Calculations on mobile electrons in Ba3Hf2Se7 (I4/mmm, tetragonal) with r²SCAN + spin-orbit coupling (remark: The undoped crystal's own electrons and holes change the coefficient by 10 μV/K or more up to 10¹⁸ per cm³ at 600 K and up to 10¹⁹ at 900 K, and the second set's often at heavier doping and lower temperature too. Those values hang on the gap, and on giving electrons and holes the same relaxation time. r2SCAN usually makes a gap too narrow. HSE06 gives these bands a gap of 0.94 eV) yield a Seebeck coefficient at 300 K (doping 1e+18 per cm³) of -409 μV/K, a Seebeck coefficient at 300 K (doping 1e+19 per cm³) of -216 μV/K and a Seebeck coefficient at 300 K (doping 1e+20 per cm³) of -70 μV/K.
Calculations on Zr2SbP (P63/mmc, hexagonal) with r2SCAN yield a states at Fermi level with spin-orbit coupling of 0.25 per eV per atom.
Calculations on Pu2C3-type La2C3 with r2SCAN yield a nearest neighbours (C–C) of 1.32 Å and a nearest neighbours (La–C) of 2.71 Å.
With HSE06 + spin-orbit coupling, we obtain for mobile electrons in nitratine (NaNO3) (R-3c, rhombohedral) a highest power factor over relaxation time (300 K) of 7.7 ×10¹⁰ W/(m K² s), a highest power factor over relaxation time (600 K) of 18 ×10¹⁰ W/(m K² s) and a highest power factor over relaxation time (900 K) of 27 ×10¹⁰ W/(m K² s).
With r²SCAN + spin-orbit coupling, we obtain for mobile electrons in Bi2Ti2O7 (C2/m, monoclinic) a Seebeck coefficient at 600 K (doping 1e+18 per cm³) of -631 μV/K, a Seebeck coefficient at 600 K (doping 1e+19 per cm³) of -434 μV/K, a Seebeck coefficient at 600 K (doping 1e+20 per cm³) of -249 μV/K and a Seebeck coefficient at 600 K (doping 1e+21 per cm³) of -109 μV/K.
Calculations on SrLaCuTe2Se (Cmcm, orthorhombic) with r²SCAN and r²SCAN+rVV10 yield an electronic permittivity of 7.86, an ionic permittivity of 7.29, a refractive index of 2.80, a birefringence of 0.085, a reflectance below the gap of 0.225 and an electronic polarisability of 29.1 Å³ per formula unit.
With r2SCAN, we obtain for Ca2YBiO6 (R3, rhombohedral) an electronic permittivity of 4.14, an ionic permittivity of 9.43, a refractive index of 2.04, a birefringence of 0.029, a reflectance below the gap of 0.116 and an electronic polarisability of 17.4 Å³ per formula unit.
Calculations on BeCdSn2As4 (I-42m, tetragonal) with r²SCAN+rVV10 and r²SCAN yield an elastic constant (C11) of 99.5 GPa, an elastic constant (C12) of 48.3 GPa, an elastic constant (C13) of 49.2 GPa, an elastic constant (C33) of 90.5 GPa, an elastic constant (C44) of 45.8 GPa and an elastic constant (C66) of 46.3 GPa.
With r2SCAN, we obtain for GaAl3N4 (Pmn21, orthorhombic) a mean phonon frequency (Ga) of 242 cm-1, a mean phonon frequency (Al) of 437 cm-1 and a mean phonon frequency (N) of 619 cm-1.
With r²SCAN + spin-orbit coupling, we obtain for mobile electrons in SrBiVO5 (P-1, triclinic) a Seebeck coefficient at 900 K (doping 1e+18 per cm³) of -774 μV/K, a Seebeck coefficient at 900 K (doping 1e+19 per cm³) of -576 μV/K, a Seebeck coefficient at 900 K (doping 1e+20 per cm³) of -377 μV/K and a Seebeck coefficient at 900 K (doping 1e+21 per cm³) of -175 μV/K.
With r²SCAN and r²SCAN+rVV10, we obtain for InAlAs2 (R3m, rhombohedral) (remark: signs depend on the cell's orientation) an electrons' part of the Pockels coefficient (r33) of -3.42 pm/V, an electrons' part of the Pockels coefficient (r22) of 1.91 pm/V, an electrons' part of the Pockels coefficient (r51) of 0.92 pm/V and an electrons' part of the Pockels coefficient (r13) of 0.93 pm/V.
Calculations on electrons in TlSn2Br5 (I4/mcm) with HSE06 + spin-orbit coupling yield a highest power factor over relaxation time (300 K) of 7.4 ×10¹⁰ W/(m K² s), a highest power factor over relaxation time (600 K) of 19 ×10¹⁰ W/(m K² s) and a highest power factor over relaxation time (900 K) of 33 ×10¹⁰ W/(m K² s).
With r²SCAN+rVV10, we obtain for NH4(HF)4F (I41/a) a highest phonon frequency of 3444 cm-1, a highest longitudinal phonon frequency at gamma of 3444 cm-1, a mean phonon frequency of 1082 cm-1, a Debye temperature of the mean phonon frequency of 2075 K, a widest phonon gap of 1209 cm-1 and a zero point energy of 201.2 meV/atom.
Calculations on mobile electrons in SrZnAsF (P4/nmm, tetragonal) with HSE06 + spin-orbit coupling yield a Seebeck coefficient at 900 K (doping 1e+18 per cm³) of -519 μV/K, a Seebeck coefficient at 900 K (doping 1e+19 per cm³) of -323 μV/K and a Seebeck coefficient at 900 K (doping 1e+20 per cm³) of -145 μV/K.
Calculations on Fe3Ge2 (R-3m, rhombohedral) with r2SCAN yield a rms displacement along one axis at 0 K (Fe) of 0.040 Å and a rms displacement along one axis at 0 K (Ge) of 0.040 Å.
With r2SCAN, we obtain for B-type Dy2O3 a rms displacement along one axis (O, 0 K) of 5.6 pm, a rms displacement along one axis (O, 300 K) of 8.3 pm, a rms displacement along one axis (Dy, 0 K) of 3.0 pm and a rms displacement along one axis (Dy, 300 K) of 6.8 pm.
With r²SCAN+rVV10, we obtain for ZnAl4S7 (Pmn21, orthorhombic) a vibrational free energy (50 K) of 50 meV/atom, a vibrational free energy (100 K) of 48 meV/atom, a vibrational free energy (200 K) of 34 meV/atom, a vibrational free energy (298 K) of 12 meV/atom, a vibrational free energy (600 K) of -94 meV/atom and a vibrational free energy (1000 K) of -293 meV/atom.
With r2SCAN, we obtain for ZrPd (Cmcm, orthorhombic) a highest mode slope of 3.1 cm-1/GPa, a highest mode Gruneisen parameter of 2.40, a least Gruneisen parameter of modes from 50 cm-1 of 0.8 and a bulk modulus of 144 GPa.
With r²SCAN+rVV10, we obtain for CuBe2GaTe4 (I-42m, tetragonal) a vibrational free energy (50 K) of 37 meV/atom, a vibrational free energy (100 K) of 33 meV/atom, a vibrational free energy (200 K) of 13 meV/atom, a vibrational free energy (298 K) of -16 meV/atom, a vibrational free energy (600 K) of -147 meV/atom and a vibrational free energy (1000 K) of -380 meV/atom.
With r2SCAN, we obtain for AuAl5S8 (F-43m, cubic) an electronic permittivity of 6.50, an ionic permittivity of 4.79, a refractive index of 2.55, a birefringence of 0.000, a reflectance below the gap of 0.191 and an electronic polarisability of 39.8 Å³ per formula unit.
With r2SCAN, we obtain for CaWO4 (P2/c) (at 300 K) a median speed (heat carriers along the worst direction) of 1.8 km/s and a median lifetime (heat carriers along the worst direction) of 3.9 ps.
With r2SCAN, we obtain for Pb3ZrF10 (Cmcm, orthorhombic) a calculated least direct gap of 5.32 eV and a calculated band gap with spin-orbit coupling of 4.79 eV.
With r2SCAN, we obtain for Zn2SiSe4 (I-42m, tetragonal) an isochoric specific heat at 298 K of 0.339 J/(g K).
Calculations on alpha-NaFeO2-type SrHfN2 (R-3m) with HSE06 yield an electronic permittivity of 7.45, a refractive index of 2.73, a birefringence of 0.152, a reflectance below the gap of 0.215 and an electronic polarisability of 9.30 Å³ per formula unit.
With r2SCAN, we obtain for La2TiS5 (Pnma, orthorhombic) (at 300 K) a lattice thermal conductivity (a) of 1.8 W/(m K), a lattice thermal conductivity (b) of 2.8 W/(m K) and a lattice thermal conductivity (c) of 1.9 W/(m K).
Calculations on La2Te2S (Cmc21, orthorhombic) with r²SCAN + spin-orbit coupling yield a undoped carriers of each sign (900 K) of 2.6e+16 per cm³.
Calculations on Ag2BiInS4 (Pmn21, orthorhombic) (at 300 K) with r²SCAN+rVV10 yield a median speed (heat carriers along the best direction) of 1.0 km/s and a median lifetime (heat carriers along the best direction) of 2.6 ps.
With r²SCAN+U, we obtain for InSnMoO6 (P42nm) (at 300 K) a lattice thermal conductivity of 17 W/(m K), an isotopically pure lattice thermal conductivity of 17 W/(m K), a lattice thermal conductivity in 100 nm grains of 9.4 W/(m K), a lattice thermal diffusivity of 6.4 mm²/s, an isochoric heat capacity of 2.60 MJ/(m³ K) and a heat capacity weighted anharmonic linewidth percent of frequency of 1.4.
Calculations on WO2 (P42/mnm, tetragonal) with r²SCAN+U yield a highest mode slope of 4.8 cm-1/GPa, a highest mode Gruneisen parameter of 1.86, a least Gruneisen parameter of modes from 50 cm-1 of -3.9 and a bulk modulus of 255 GPa.
With r2SCAN, we obtain for LaOS (Cmce, orthorhombic) (at 300 K) a cubic forces at classical thermal displacements percent of harmonic of 16, a four phonon percent of heat carrying phonons scattering of 5 and a tunnelling percent of conductivity of 4.
Calculations on mobile electrons in β-ZnB4O7 with r²SCAN + spin-orbit coupling yield a highest power factor over relaxation time (300 K) of 3.5 ×10¹⁰ W/(m K² s), a highest power factor over relaxation time (600 K) of 9.4 ×10¹⁰ W/(m K² s) and a highest power factor over relaxation time (900 K) of 19 ×10¹⁰ W/(m K² s).
With r²SCAN+U, we obtain for HoFeO3 (Pnma, orthorhombic) (at 600 K) a median free path (heat carriers) of 20 nm, a median speed (heat carriers) of 2.8 km/s and a median lifetime (heat carriers) of 6.4 ps.